| compound | symmetry | method | remark | E_form [eV per atom] |
|---|---|---|---|---|
| Sn3Se4Te2 | C2/m | optB88-vdW | - | -0.22 |
| monoclinic C3 Si4 Sn3 | Cm | HSE06 | - | 0.41 |
| cubic barium yttrium oxide | Fd-3m | LDA | - | -3.62 |
| rhombohedral Al1 In5 N6 | R3 | PET-OMAD-S (machine-learned potential) | - | -0.24 |
| orthorhombic Ag2 Hg1 S2 Se2 Si1 | Fmm2 | GGA-PBEsol | - | -0.29 |
| hexagonal As1 Be1 Li1 | P6_3mc | r²SCAN | - | -0.56 |
| tetragonal Mo1 Si6 Zr1 | P4/mmm | LDA | doubtful: it includes the strain energy of another functional's geometry | -0.05 |
| orthorhombic C4 Nb3 Zr1 | Pmmm | HSE06 | - | -0.77 |
| triclinic Ag1 In1 Te5 Zn3 | P1 | LDA | doubtful: it includes the strain energy of another functional's geometry | -0.30 |
| trigonal Ga1 In1 O6 Sc2 | P-3m1 | r²SCAN | - | -2.71 |
| monoclinic Cd4 Mg2 S1 Se4 Te1 | C2/m | LDA | - | -0.66 |
| SnGeSi | P-3m1 | r²SCAN | - | 0.10 |
| ScCuSe2 | P-421m | optB88-vdW | - | -1.15 |
| hexagonal ordered W0.25Mo0.75S2 | P-6m2 | r²SCAN | doubtful: it includes the strain energy of another functional's geometry | -0.98 |
| SrAg2Al3 | P6/mmm | HSE06 | - | -0.28 |
| monoclinic Mg2 Mn2 S3 Te1 | Pm | LDA | - | -0.78 |
| rhombohedral Ag3 Bi2 K3 | R-3m | GGA-PBEsol | - | -0.24 |
| monoclinic Mo1 Ta2 W2 | C2/m | LDA | - | -0.10 |
| Lu3AlC2F4 | Cm | r2SCAN+D3(BJ) | doubtful: it includes the strain energy of another functional's geometry | -2.48 |
| orthorhombic H1 O2 Rh1 | Pmn2_1 | HSE06+D3(BJ) | - | -0.91 |
| orthorhombic Sc2 Se2 Te1 | Immm | OFR2 | doubtful: it includes the strain energy of another functional's geometry | -1.65 |
| monoclinic Hf1 N6 Na2 Zr3 | Cm | GGA-PBEsol | - | -1.49 |
| trigonal C3 Ta4 Ti2 | P3m1 | LDA | - | -0.64 |
| Sr5CaAg4Li2 | C2/m | GGA-PBEsol | - | -0.15 |